Simulation summary

Q: What does r²SCAN+rVV10 give for BuOH adsorbed on diamond(100)-(2×1), with one H on each dimer atom (molecular adsorption, coverage 0.99 nm⁻²) (remark: not checked against measurements)?
A: The adsorption energy (negative if bound) is -0.41 eV.

Task: estimate the r²SCAN+rVV10//rev-vdW-DF2 result for Si3H8 adsorbed on Si-terminated TaSi2(10-12) (remark: the same calculation in rev-vdW-DF2 missed its lab check; some starts fell apart, so it may be short-lived).
Answer: adsorption energy E_ads (negative = bound) -1.23 eV and ΔE_f [SiH4(g)/H2(g) reference] -1.04 eV

Task: estimate the r²SCAN+rVV10 result for TiCl4 adsorbed on GaN(10-10) with one OH on each top Ga and one H on each top N (molecular adsorption, coverage 1.01 nm⁻²) (remark: not checked against measurements).
Answer: adsorption energy (negative if bound) -1.80 eV

Task: estimate the r²SCAN+rVV10 result for atomic O adsorbed on hydroxylated monoclinic HfO2(-111), with 2.3 terminal OH, 2.3 bridging OH and 2.3 H2O per nm² (surface concentration 0.76E14 cm-2) (remark: not checked against measurements).
Answer: adsorption energy (negative if bound) -2.50 eV and adsorption energy relative to ½ O2 0.33 eV

Q: What does optB88-vdW//rev-vdW-DF2 give for C2H2 adsorbed on CH3C-precovered Rh(111) with 4.0 CH3C per nm² (supercell area of 1.01 nm²) (remark: the same calculation in rev-vdW-DF2 missed its lab check on clean surfaces)?
A: The adsorption energy E_ads (negative = bound) is -2.58 eV and the adsorption energy difference from the bare surface (positive if weaker) is 0.13 eV.

Q: What does r²SCAN+rVV10 give for dichloro(tetramethylethylenediamine)cobalt adsorbed on α-cristobalite SiO2(101) with 4.9 single silanols per nm² (molecular adsorption, coverage 0.61 nm⁻²) (remark: this method missed its lab check)?
A: The adsorption energy (negative if bound) is -1.29 eV.

Q: What does r²SCAN+rVV10 give for MoCl5 adsorbed on bare W(110) (coverage 0.88 per nm², intact) (remark: this method missed its lab check; at best metastable, as a reacted form is lower in r2SCAN+rVV10)?
A: The adsorption energy (negative if bound) is -6.56 eV.

Task: estimate the vdW-DF2 result for (2,4-dimethylpentadienyl)(ethylcyclopentadienyl)ruthenium adsorbed on bare Co(0001) (coverage 0.68 per nm², intact) (remark: the same calculation in r2SCAN+rVV10 missed its lab check; partly dissociated, with a bond stretched by over 18%; at best metastable, as a reacted form is lower in r2SCAN+rVV10).
Answer: adsorption energy (negative if bound) -0.12 eV

Task: estimate the rev-vdW-DF2 result for TiCl4 adsorbate on a clean CoSi2(111) substrate ending in a Si/Co/Si trilayer (molecular adsorption, coverage 0.91 nm⁻²) (remark: not checked against measurements; at best metastable, as a reacted form is lower in r2SCAN+rVV10).
Answer: adsorption energy (negative if bound) -0.93 eV

Q: What does r²SCAN+rVV10//rev-vdW-DF2 give for CH3OH on Al-terminated γ-TiAl(110) (remark: the same calculation in rev-vdW-DF2 missed its lab check; the slab's lower magnetic state isn't used)?
A: The adsorption energy E_ads (negative = bound) is -0.80 eV and the formation energy relative to CH4(g), H2O(g) and H2(g) is 0.48 eV.

Q: What does RPA@PBEsol//r²SCAN+rVV10 give for AlMe3 adsorbed on TiN(111), with a full layer of O in the places of the next N, and H on one O in three (molecular adsorption, coverage 1.08 nm⁻²) (remark: not checked against measurements; an idealized termination; counts from the monomer, though the vapour can be largely dimers)?
A: The adsorption energy (negative if bound) is -1.43 eV.

Q: What does r²SCAN+rVV10 give for hexafluoroacetylacetone (enol) adsorbed on AlN(0001), with NH2 on three in four of the top Al atoms and NH3 on the rest (molecular adsorption, coverage 1.00 nm⁻²) (remark: not checked against measurements; the slab has an unscreened polarization field; at best metastable, as a reacted form is lower in r2SCAN+rVV10)?
A: The adsorption energy (negative if bound) is -0.73 eV.

Q: What does vdW-DF2 give for SiMeCl3 adsorbed on bare Ru(0001) (molecular adsorption, coverage 0.99 nm⁻²) (remark: the same calculation in r2SCAN+rVV10 missed its lab check; at best metastable, as a reacted form is lower in r2SCAN+rVV10)?
A: The adsorption energy (negative if bound) is -0.43 eV.

Task: estimate the rev-vdW-DF2 result for Cu(hfac)2 adsorbed on Al-terminated θ-CuAl2(001) precovered with 1.6 CH3CH(CH2)CH3 per nm² (1.83 nm² cell, hfac: hexafluoroacetylacetonate) (remark: this method missed its lab check on clean surfaces; the surface itself rearranges; an adsorbed state may be short-lived; it may split as it lands; the layer has a lower arrangement that the search missed).
Answer: adsorption energy E_ads (negative = bound) -6.05 eV and adsorption energy difference from the bare surface (positive if weaker) 0.11 eV

Task: estimate the ωB97M-V//r²SCAN+rVV10 result for SF6 adsorbed on bare amorphous InGaZnO4 (coverage 0.86 per nm², intact) (remark: not checked against measurements; one small patch, and a learned potential made the glass).
Answer: adsorption energy (negative if bound) -0.44 eV

Q: What does r²SCAN+rVV10 in VASP give for TaCl5 adsorbed at the a-Al2O3 surface with an F density of 7.2 per nm² (molecular adsorption, coverage 0.90 nm⁻²) (remark: not checked against measurements; one small patch, and a learned potential made the glass; the surface is metastable, as it has a lower form; a bond of the surface opens)?
A: The adsorption energy (negative if bound) is -1.49 eV.

Q: What does rev-vdW-DF2//r²SCAN+rVV10 give for H2S adsorbed on a bare GaP(110) slab (molecular adsorption, coverage 0.80 nm⁻²) (remark: the same calculation in r2SCAN+rVV10 missed its lab check)?
A: The adsorption energy (negative if bound) is -0.85 eV.

Task: estimate the RPA@PBEsol//r²SCAN+rVV10 result for Mo(CO)6 adsorbed on hydroxylated anatase TiO2(001), with 4.7 terminal OH per nm² (coverage 0.78 per nm², intact) (remark: not checked against measurements; the real surface's reconstruction is left out).
Answer: adsorption energy (negative if bound) -0.49 eV

Q: What does vdW-DF2 give for CF3(ads) on clean Cu(111) (molecular adsorption, coverage 1.14 nm⁻²) (remark: the same calculation in r2SCAN+rVV10 missed its lab check)?
A: The adsorption energy (negative if bound) is -1.49 eV.

Q: What does RPBE//rev-vdW-DF2 give for AlH2(acac) adsorbed on the Al/Ni-terminated (110) surface of NiAl (acac: acetylacetonate) (remark: the same calculation in rev-vdW-DF2 missed its lab check)?
A: The adsorption energy E_ads (negative = bound) is -1.05 eV and the formation energy ΔE_f with respect to solid aluminum and gaseous CH4, H2O and H2 is 4.13 eV.

Task: estimate the HSE06-D3//r²SCAN+rVV10 result for AlMe2(OiPr) adsorbed on β-Si3N4(0001) with 6.0 NH2 and 6.0 NH per nm² (coverage 0.67 per nm², intact) (remark: not checked against measurements; counts from the monomer, though the vapour can be largely dimers).
Answer: adsorption energy (negative if bound) -1.89 eV

Q: What does vdW-DF2 give for COS adsorbed on clean cubic TaN(100) (distorted) (molecular adsorption, coverage 0.65 nm⁻²) (remark: the same calculation in r2SCAN+rVV10 missed its lab check; the clean slab has a lower form in this method; the thin slab distorts; the surface is metastable, as it has a lower form; a bond of the surface opens)?
A: The adsorption energy (negative if bound) is -2.08 eV.

Q: What does HSE06-D3//r²SCAN+rVV10 give for AlMe2Cl adsorbed on bare monoclinic WO3(001) (molecular adsorption, coverage 0.92 nm⁻²) (remark: not checked against measurements; counts from the monomer, though the vapour can be largely dimers; at best metastable, as a reacted form is lower in r2SCAN+rVV10)?
A: The adsorption energy (negative if bound) is -1.58 eV.

Task: estimate the ωB97M-V//r²SCAN+rVV10 result for HF on F-terminated monoclinic ZrO2(-111), 18.0 F per nm² (molecular adsorption, coverage 0.75 nm⁻²) (remark: not checked against measurements; the surface is metastable, as it has a lower form).
Answer: adsorption energy (negative if bound) -0.72 eV

Q: What does RPBE//rev-vdW-DF2 give for HF adsorbed on the Al/Co termination of CoAl(110) (remark: the same calculation in rev-vdW-DF2 missed its lab check)?
A: The adsorption energy E_ads (negative = bound) is -0.11 eV.

Task: estimate the r²SCAN+rVV10 result for SiCl4 adsorbed on a bare RuAl(110) slab (molecular adsorption, coverage 1.00 nm⁻²) (remark: this method missed its lab check; at best metastable, as a reacted form is lower in r2SCAN+rVV10).
Answer: adsorption energy (negative if bound) -0.87 eV

Q: What does r²SCAN+rVV10 give for EtOH adsorbed on amorphous Si2N2O with 1.7 NH2, 3.4 OH and 3.4 NH per nm² (coverage 0.85 per nm², intact) (remark: not checked against measurements; one small patch, and a learned potential made the glass; the surface is metastable, as it has a lower form)?
A: The adsorption energy (negative if bound) is -0.95 eV.

Q: What does ωB97M-V//r²SCAN+rVV10 give for NH2 adsorbed on bare Cu2O(111) (coverage 0.81 per nm², intact) (remark: not checked against measurements; distant slab atoms move, so it may depend on the cell's size; the surface is metastable, as it has a lower form)?
A: The adsorption energy (negative if bound) is -2.80 eV.

Task: estimate the optB88-vdW//rev-vdW-DF2 result for Cl-precovered (10.3 atoms/nm²), Si-terminated C54-TiSi2(111) with adsorbed Si3H8 (supercell area of 1.36 nm²) (remark: the same calculation in rev-vdW-DF2 missed its lab check on clean surfaces; the surface itself rearranges; the layer rearranges into a lower form than its reference; an adsorbed state may be short-lived; it may split as it lands; the layer has a lower arrangement that the search missed; may include a further rebuilding of the surface).
Answer: adsorption energy E_ads (negative = bound) -0.50 eV

Task: estimate the r²SCAN+rVV10//rev-vdW-DF2 result for Si-terminated hexagonal MoSi2(10-11) with adsorbed MoCl3 (remark: the same calculation in rev-vdW-DF2 missed its lab check; the surface itself rearranges; some starts fell apart, so it may be short-lived).
Answer: adsorption energy E_ads (negative = bound) -3.58 eV and formation energy relative to Mo(s), HCl(g) and H2(g) -2.89 eV

Q: What does RPBE-D3//r²SCAN+rVV10 give for Zr(NMe2)4 adsorbed on fluorinated wurtzite ZnO(10-10), with 11.9 F per nm² (molecular adsorption, coverage 0.50 nm⁻²) (remark: not checked against measurements; the surface is metastable, as it has a lower form; a bond of the surface opens)?
A: The adsorption energy (negative if bound) is -2.52 eV.

Q: What does HSE06-D3//r²SCAN+rVV10 give for Zr(NMe2)4 adsorbed on hydroxylated bixbyite Y2O3(111), with 3.1 bridging OH per nm² (molecular adsorption, coverage 0.52 nm⁻²) (remark: not checked against measurements)?
A: The adsorption energy (negative if bound) is -2.67 eV.